{"compound": "oxygen vacancy close to the Si(001)–SiO2 interface in structural model 3", "system": "0.9 Å into the Si from interface 1, total charge +1, reaction: Si-H-Si → Si-Si + H on a nearby anion", "method": "r2SCAN", "remark": "one path at one site in one model; only H's modes are counted; not checked against measurements", "zero-point energy correction to the forward activation energy, with hydrogen [eV]": -0.052, "ΔE_ZPE‡ (forward, D) [eV]": -0.037, "zero-point shift of the backward barrier, protium [eV]": -0.188, "zero-point contribution to the barrier of the back reaction with deuterium [eV]": -0.133, "reaction-energy shift from zero-point motion for ¹H [eV]": 0.136, "ZPE correction to the reaction energy (D) [eV]": 0.096}
{"compound": "amorphous phase of In-Ga-Zn-O with 1:3:6 cation stoichiometry", "system": "Ga atom (bonded to 4 O; 3.35 Å from the defect) at an O vacancy (charge 0; the missing O was bonded to 2 Ga and 1 Zn; nearest metals Ga at 1.5 Å, Ga at 1.6 Å, Zn at 2.4 Å, Ga at 3.3 Å and Zn at 3.5 Å)", "method": "HSE06 on r2SCAN geometries", "remark": "such values missed their lab check; a learned potential made the glass", "⁷¹Ga quadrupole coupling C_Q (eQV_zz/h) [MHz]": 11.6}
{"compound": "Mg in place of one Si atom in the top plane of the Si/Ti-terminated Ti5Si3(0001) surface", "system": "Mg relaxes off the site", "method": "RPBE on rescaled rev-vdW-DF2 geometries", "remark": "the same calculation in rev-vdW-DF2 missed its lab check on pure metals; not fully relaxed; reference state: run without spin, though it may be magnetic", "segregation energy relative to the equivalent site 5.1 Å below the surface (negative if this site is favored) [eV]": -1.43}
{"compound": "gaseous AsBr3", "system": "name: arsenic tribromide", "method": "G0W0@ωB97X-D3(BJ)//ωB97X-D3(BJ)", "binding energy of occupied level 1 counted down from the HOMO, degenerate levels counted once [eV]": 10.1, "binding energy of occupied level 2 counted down from the HOMO, degenerate levels counted once [eV]": 10.7, "binding energy of occupied level 3 counted down from the HOMO, degenerate levels counted once [eV]": 11.6, "binding energy of occupied level 4 counted down from the HOMO, degenerate levels counted once [eV]": 12.9, "binding energy of occupied level 5 counted down from the HOMO, degenerate levels counted once [eV]": 13.7, "binding energy of occupied level 6 counted down from the HOMO, degenerate levels counted once [eV]": 19.4}
{"compound": "the gas-phase dissociative ionization e⁻ + ZrF3(NMe2) → ZrF3 + NMe2⁺ (rearranged) + 2 e⁻", "method": "CCSD(T)//ωB97X-D3(BJ)", "remark": "not checked against measurements", "0 K thermochemical threshold energy [eV]": 9.70}
{"compound": "diplatinum silicide", "space_group": "I4/mmm, no. 139", "system": "free-standing wire, 0.77 nm across and running along [100],, 12 atoms per unit cell, composition Pt8Si4", "method": "RPBE on rescaled r2SCAN geometries", "N(EF) [states/(eV atom)]": 0.699}
{"compound": "lone tantalum atom on a free-standing one-layer 1H-NbS2 membrane with one vacant S column (two S atoms missing)", "method": "RPBE on rev-vdW-DF2 geometries", "remark": "the same calculation in r2SCAN+rVV10 missed its lab check; includes a lasting relaxation of the sheet; at its deepest site the atom has taken the place of one Nb, which it pushed off", "E_bind at the most favourable binding site, free-atom reference, positive when bound [eV]": 6.96, "lowest-energy-site energy with respect to an adatom on the pristine monolayer [eV]": 0.01}
{"compound": "Cl-covered Ir(100) at a coverage of 10.2 Cl atoms/nm², starting from the clean surface", "system": "reaction Cl(g) → Cl(surface), 1.18 nm² supercell", "method": "r2SCAN+rVV10", "remark": "this method missed its lab check", "average reaction energy from zero to this coverage [eV]": -3.24}